## B1 ZrN
r²SCAN results
density of states within about 0.4 eV of the Fermi level: 0.318 states/eV per atom

## HfO2 (space group P42/nmc), (100) surface, 3.6 Å film
GGA-PBE results
ionization energy: 6.2 eV

## tetragonal ZrO₂, (100) face, 7.2 Å thick film
GGA-PBE results
computed smallest direct gap: 3.461 eV
observed: ZrO2 (tetragonal, P42/nmc): smallest direct gap 5.87 eV (film, nanostructure, 5 nm layers in Al2O3 nanolaminate, Al2O3 absorption subtracted, optical transmission and reflection)

## InGaS2 (space group R3m), sheet, 1 layer
optB88-vdW results
remark: doubtful
ionization energy: 6.8 eV

## L11 PtAg (space group R-3m), Li substituting for Ag, 12.5% Li
GGA-PBEsol results
density of states within about 0.4 eV of the Fermi level: 0.438 states/eV per atom

## ordered W₀.₅Mo₀.₅SSe (space group P-6m2, #187), substitutional tellurium on the selenium site, sublattice concentration 1/8
LDA results
remark: doubtful: it includes the strain energy of another functional's geometry
substitution energy: 1.0 eV

## ordered Hg₀.₄Zn₀.₆Te₀.₂S₀.₄Se₀.₄ (space group Pm, #6)
GGA-PBE results
energy of mixing from Hg2Zn3S3Se2 and Hg2Zn3Te3Se2 in the R3m structure: 12.87 meV/atom

## WS₂, neutral sulfur on the tungsten site in a sheet, 36-atom cell, S-rich growth conditions
PET-OMat-S (machine-learned potential) results
defect formation energy: 3.3 eV